Computed values

an extra Cu atom in amorphous LaAlO3, charge 0, mean over cells / r2SCAN meta-GGA (remark: a learned potential made the glass; charge or spin leaves the guest in some cells) / Bader charge of Cu at the highest-energy point of the migration path 0.61 e / total spin moment at the transition state (TS) of the hop 1 μ_B / first-neighbor distance of Cu at the saddle point for migration 1.92 angstrom / strain energy of the amorphous host at the migration saddle point 2.02 eV
neutral Pd atom interacting with a neutral Pb atom in vacuum, lowest electronic state found, classical scattering by the repulsive part of the potential, by centre-of-mass energy / scalar-relativistic LDA (remark: not checked against measurements) / diffusion cross section at 100 eV 5.69 Å² / diffusion cross section at 300 eV 3.76 Å² / diffusion cross section at 1000 eV 2.17 Å² / diffusion cross section at 3000 eV 1.22 Å²
gaseous CrS3, name: chromium trisulfide / binary-encounter-Bethe (BEB) theory on Hartree-Fock orbitals with an ωB97M-V threshold (remark: not checked against measurements; its ionization threshold is unsure; Hartree-Fock's electronic state may differ from DFT's; spin-contaminated) / electron-impact total ionization cross section (TICS) at 10 eV 0.0996 Å² / electron-impact total ionization cross section (TICS) at 12 eV 0.612 Å² / electron-impact total ionization cross section (TICS) at 15 eV 2.38 Å² / electron-impact total ionization cross section (TICS) at 20 eV 5.48 Å² / electron-impact total ionization cross section (TICS) at 30 eV 9.31 Å² / electron-impact total ionization cross section (TICS) at 50 eV 12.2 Å²
gas-phase reaction Cu(OAc) → Cu + OAc / ωB97M(2)//PBE0-D3(BJ) (remark: not checked against measurements) / bond dissociation enthalpy, ΔH_298 345.2 kJ mol⁻¹